DFT results

At the r²SCAN+SOC level, ordered Rb0.5K0.5Au2P (space group I-4m2, #119) shows a spin-orbit-induced spin splitting in the valence band of 0.00 meV, an energy separation of the spin-split conduction bands of 0.00 meV and a SOC-induced spin-splitting parameter α (conduction band) of 0.15 eV Å.

According to r²SCAN+SOC, Ba2NbN3 (space group Cmce) has a spin-orbit-induced spin splitting in the valence band of 0.00 meV, a linear spin-splitting coefficient for holes of 0.00 eV Å, an energy separation of the spin-split conduction bands of 0.00 meV and a SOC-induced spin-splitting parameter α (conduction band) of 0.00 eV Å.

At the r²SCAN+SOC level, Ge2SeSnTe2 (space group Cmc2_1, #36) shows a spin-orbit-induced spin splitting in the valence band of 12 meV and an energy separation of the spin-split conduction bands of 1 meV.

At the r²SCAN+SOC level, barium zinc orthosilicate (space group P6_3, #173) shows a spin-orbit-induced spin splitting in the valence band of 15 meV and an energy separation of the spin-split conduction bands of 0.00 meV.

At the r²SCAN+SOC level, AgGaP2Se6 (space group P-31c, #163) shows a spin-orbit-induced spin splitting in the valence band of 0.00 meV, a linear spin-splitting coefficient for holes of 0.00 eV Å, an energy separation of the spin-split conduction bands of 0.00 meV and a SOC-induced spin-splitting parameter α (conduction band) of 0.00 eV Å.

According to r²SCAN+SOC, C11H12N2O9 (space group P-1, #2) has a spin-orbit-induced spin splitting in the valence band of 0.00 meV, a linear spin-splitting coefficient for holes of 0.00 eV Å, an energy separation of the spin-split conduction bands of 0.00 meV and a SOC-induced spin-splitting parameter α (conduction band) of 0.00 eV Å.

At the r²SCAN+SOC level, AgPSe2 (space group P2_12_12_1, #19) shows a spin-orbit-induced spin splitting in the valence band of 5 meV, an energy separation of the spin-split conduction bands of 5 meV and a SOC-induced spin-splitting parameter α (conduction band) of 0.09 eV Å.

According to r²SCAN+SOC, CsF6TlZr (space group P312, #149) has a spin-orbit-induced spin splitting in the valence band of 6 meV, an energy separation of the spin-split conduction bands of 21 meV and a SOC-induced spin-splitting parameter α (conduction band) of 0.12 eV Å.

At the r²SCAN+SOC level, AuI3K (space group P2_1/c, #14) shows a spin-orbit-induced spin splitting in the valence band of 0.00 meV, a linear spin-splitting coefficient for holes of 0.00 eV Å, an energy separation of the spin-split conduction bands of 0.00 meV and a SOC-induced spin-splitting parameter α (conduction band) of 0.00 eV Å.

According to r²SCAN+SOC, Rb2ZrBr4Cl2 (space group I4/mmm) has a spin-orbit-induced spin splitting in the valence band of 0.00 meV, a linear spin-splitting coefficient for holes of 0.00 eV Å, an energy separation of the spin-split conduction bands of 0.00 meV and a SOC-induced spin-splitting parameter α (conduction band) of 0.00 eV Å.

At the r²SCAN+SOC level, BaF2O5TeW (space group P2_1/c, #14) shows a spin-orbit-induced spin splitting in the valence band of 0.00 meV, a linear spin-splitting coefficient for holes of 0.00 eV Å, an energy separation of the spin-split conduction bands of 0.00 meV and a SOC-induced spin-splitting parameter α (conduction band) of 0.00 eV Å.

At the r²SCAN+SOC level, Ga3O7SrY (space group Cmm2, #35) shows a spin-orbit-induced spin splitting in the valence band of 0.00 meV and an energy separation of the spin-split conduction bands of 0.00 meV.

According to r²SCAN+SOC, AgCl4K (space group C2/c, #15) has a spin-orbit-induced spin splitting in the valence band of 0.00 meV, a linear spin-splitting coefficient for holes of 0.00 eV Å, an energy separation of the spin-split conduction bands of 0.00 meV and a SOC-induced spin-splitting parameter α (conduction band) of 0.00 eV Å.

At the r²SCAN+SOC level, Hf2ON2 (space group C2/m) shows a spin-orbit-induced spin splitting in the valence band of 0.00 meV, a linear spin-splitting coefficient for holes of 0.00 eV Å, an energy separation of the spin-split conduction bands of 0.00 meV and a SOC-induced spin-splitting parameter α (conduction band) of 0.00 eV Å.

At the r²SCAN+SOC level, Cl8K2Pb3 (space group C2/m, #12) shows a spin-orbit-induced spin splitting in the valence band of 0.00 meV, a linear spin-splitting coefficient for holes of 0.00 eV Å, an energy separation of the spin-split conduction bands of 0.00 meV and a SOC-induced spin-splitting parameter α (conduction band) of 0.00 eV Å.

According to r²SCAN+SOC, BrO12P3Pb5 (space group P6_3/m, #176) has a spin-orbit-induced spin splitting in the valence band of 0.00 meV, a linear spin-splitting coefficient for holes of 0.00 eV Å, an energy separation of the spin-split conduction bands of 0.00 meV and a SOC-induced spin-splitting parameter α (conduction band) of 0.00 eV Å.